Calculated properties

We ran rev-vdW-DF2 on the reaction MoO2I2(g) + H2(g) → Mo(s) + O2(g) + 2 HI(g) (remark: this method missed its lab check, putting depositions too far uphill) and found that its electronic reaction energy ΔE_r is 5.43 eV, its free energy of reaction, ΔG_r, at 200 °C and a partial pressure of 1 bar for each gas is 4.71 eV, its free energy of reaction, ΔG_r, at 300 °C and a partial pressure of 1 bar for each gas is 4.58 eV and its free energy of reaction, ΔG_r, at 400 °C and a partial pressure of 1 bar for each gas is 4.45 eV.
We ran RPBE//rev-vdW-DF2 on the reaction RuCp2(g) + chd(g) → Ru(s) + C6H6(g) + 2 CpH(g) (chd: 1,3-cyclohexadiene) (remark: this method missed its lab check, putting depositions too far uphill) and found that its electronic reaction energy ΔE_r is -0.26 eV, its free energy of reaction, ΔG_r, at 200 °C and a partial pressure of 1 bar for each gas is -1.18 eV, its free energy of reaction, ΔG_r, at 300 °C and a partial pressure of 1 bar for each gas is -1.35 eV and its free energy of reaction, ΔG_r, at 400 °C and a partial pressure of 1 bar for each gas is -1.52 eV.